Calculated properties

DFT (PBE) predicts that a neutral N-site vacancy (site 2 of 3) in Ga<sub>4</sub>N<sub>3</sub>P [P3m1] (32-atom supercell) has a mean density of states in a window of roughly ±0.4 eV centred on E<sub>F</sub> of 0.120 states/eV per atom. DFT (LDA) gives substitutional Ni on the Pt site in α-Pt<sub>2</sub>Si (sublattice concentration 1/16) a mean density of states in a window of roughly ±0.4 eV centred on E<sub>F</sub> of 0.289 states/eV per atom. AM05 predicts that substitutional B on the C site in NbMoCSi [P3m1] (B doping level: 11.1%) (remark: doubtful: the average over energy may be far from the value at the Fermi level itself, and can even change the other way) has a mean density of states in a window of roughly ±0.4 eV centred on E<sub>F</sub> of 0.617 states/eV per atom. DFT (r2SCAN) gives Y<sub>2</sub>Zn<sub>17</sub> [R-3m] a mean density of states in a window of roughly ±0.4 eV centred on E<sub>F</sub> of 0.223 states/eV per atom. SCAN predicts that substitutional Fe on the Mn site in MnS<sub>2</sub> [Pa-3] (Fe doping level: 25%) has a mean density of states in a window of roughly ±0.4 eV centred on E<sub>F</sub> of 0.088 states/eV per atom, a spin polarization around the Fermi energy of -79.41 %, a total spin moment m<sub>s</sub> of the cell of 3.014 Bohr magnetons and a highest spin magnetic moment among all atomic sites of 1.136 Bohr magnetons. DFT (PBEsol) predicts that Sb substituting for Sn (site 4 of 5) in SiSn [R3m] (20% Sb) (remark: doubtful) has a mean density of states in a window of roughly ±0.4 eV centred on E<sub>F</sub> of 0.332 states/eV per atom. DFT (PBE) gives hexagonal WC [P-6m2] a mean density of states in a window of roughly ±0.4 eV centred on E<sub>F</sub> of 0.145 states/eV per atom. DFT (PBEsol) predicts that ZrMoN<sub>2</sub> [P3m1] has a mean density of states in a window of roughly ±0.4 eV centred on E<sub>F</sub> of 0.513 states/eV per atom. DFT (r2SCAN) gives substitutional In on the Sn site (site 3 of 4) in Au<sub>3</sub>Cu<sub>5</sub>Sn<sub>8</sub> [P2/m] (sublattice concentration 1/16) a mean density of states in a window of roughly ±0.4 eV centred on E<sub>F</sub> of 0.325 states/eV per atom. DFT (PBEsol) predicts that Ti2Ni2Cu2Al9 [P3m1] has a mean density of states in a window of roughly ±0.4 eV centred on E<sub>F</sub> of 0.471 states/eV per atom. DFT (LDA) predicts that a neutral Zr-site vacancy in Hf<sub>2</sub>ZrCN<sub>2</sub> [Imm2] (30-atom supercell, -1% in-plane biaxial strain, (001)-oriented in the ordered crystal's frame) has a mean density of states in a window of roughly ±0.4 eV centred on E<sub>F</sub> of 0.209 states/eV per atom. LAK predicts that substitutional P on the C site (site 1 of 3) in Nb<sub>2</sub>CN [Pm] (sublattice concentration 1/6) has a mean density of states in a window of roughly ±0.4 eV centred on E<sub>F</sub> of 0.377 states/eV per atom. r2SCAN+D3(BJ) predicts that AcH2 [Fm-3m] has a mean density of states in a window of roughly ±0.4 eV centred on E<sub>F</sub> of 0.271 states/eV per atom. DFT (PBEsol) predicts that the neutral As self-interstitial in SbAs<sub>4</sub> [C2/m] (30-atom supercell) has a mean density of states in a window of roughly ±0.4 eV centred on E<sub>F</sub> of 0.247 states/eV per atom. optB88-vdW predicts that Nb substituting for Ti in Ti2CSn MAX phase [P63/mmc] (under +1.6% of biaxial strain in the (0001) plane (on the ordered crystal's own axes), 1 in 16) has a mean density of states in a window of roughly ±0.4 eV centred on E<sub>F</sub> of 0.529 states/eV per atom. DFT (r2SCAN) predicts that a neutral Nb-site vacancy in NbWSe<sub>4</sub> [P-6m2] (24-atom supercell) has a mean density of states in a window of roughly ±0.4 eV centred on E<sub>F</sub> of 0.273 states/eV per atom. DFT (r2SCAN) gives a neutral Si antisite on the Ge site (site 2 of 2) in Si<sub>2</sub>CGe [P3m1] (32-atom supercell) a mean density of states in a window of roughly ±0.4 eV centred on E<sub>F</sub> of 0.119 states/eV per atom. DFT (r2SCAN) predicts that rocksalt TaC has a mean density of states in a window of roughly ±0.4 eV centred on E<sub>F</sub> of 0.294 states/eV per atom. DFT (LDA) gives a neutral C interstitial defect in fcc Ag (27-atom supercell) (remark: doubtful) a mean density of states in a window of roughly ±0.4 eV centred on E<sub>F</sub> of 0.295 states/eV per atom. DFT (r2SCAN) predicts that Y<sub>3</sub>InP<sub>4</sub> [Pm-3m] has a mean density of states in a window of roughly ±0.4 eV centred on E<sub>F</sub> of 0.176 states/eV per atom. DFT (LDA) gives a neutral F interstitial defect in HfTe<sub>2</sub> [P-3m1] (27-atom supercell) a mean density of states in a window of roughly ±0.4 eV centred on E<sub>F</sub> of 0.297 states/eV per atom. DFT (LDA) gives ordered PtGe<sub>0.5</sub>Si<sub>0.5</sub> [Cm] a mean density of states in a window of roughly ±0.4 eV centred on E<sub>F</sub> of 0.255 states/eV per atom. DFT (PBE) gives a neutral W-on-Zr antisite in ZrW2 [Fd-3m] (24-atom cell) a mean density of states in a window of roughly ±0.4 eV centred on E<sub>F</sub> of 0.495 states/eV per atom. DFT (r2SCAN) predicts that substitutional Ta on the Nb site in NbSiAs [P4/nmm] (sublattice concentration 1/8) has a mean density of states in a window of roughly ±0.4 eV centred on E<sub>F</sub> of 0.223 states/eV per atom. DFT (PBEsol) predicts that substitutional Ta on the Zr site in ZrV<sub>2</sub> [I4<sub>1</sub>/amd] (+2.4% equibiaxial strain parallel to (001), Ta doping level 25%) has a mean density of states in a window of roughly ±0.4 eV centred on E<sub>F</sub> of 1.635 states/eV per atom. DFT (PBE) gives substitutional C on the N site (site 1 of 3) in HfNb<sub>2</sub>Mo<sub>3</sub>N<sub>6</sub> [P-6m2] (C doping level: 4.17%) a mean density of states in a window of roughly ±0.4 eV centred on E<sub>F</sub> of 0.415 states/eV per atom. DFT (LDA) gives NbMoS3Se [P3m1] (remark: doubtful) a mean density of states in a window of roughly ±0.4 eV centred on E<sub>F</sub> of 0.376 states/eV per atom. r2SCAN+rVV10 predicts that PdNi<sub>7</sub>Ge<sub>4</sub>Si<sub>4</sub> [Pm] has a mean density of states in a window of roughly ±0.4 eV centred on E<sub>F</sub> of 0.287 states/eV per atom. revPBE predicts that a neutral N-site vacancy (site 5 of 5) in Al<sub>6</sub>N<sub>5</sub>P [P3m1] (36-atom supercell) has a mean density of states in a window of roughly ±0.4 eV centred on E<sub>F</sub> of 0.162 states/eV per atom. DFT (r2SCAN) gives a neutral Ga-on-Sb antisite (site 1 of 2) in Ga4PAsSb2 [P1] (32-atom cell) a mean density of states in a window of roughly ±0.4 eV centred on E<sub>F</sub> of 0.143 states/eV per atom. DFT (LDA) gives a neutral Sn-site vacancy in SnSi<sub>2</sub> [I4/mmm] (27-atom supercell) (remark: doubtful) a mean density of states in a window of roughly ±0.4 eV centred on E<sub>F</sub> of 0.490 states/eV per atom. DFT (LDA) gives substitutional I on the S site (next to 3 Mo) in TaMoS<sub>4</sub> [P-6m2] (sublattice concentration 1/36) a mean density of states in a window of roughly ±0.4 eV centred on E<sub>F</sub> of 0.297 states/eV per atom.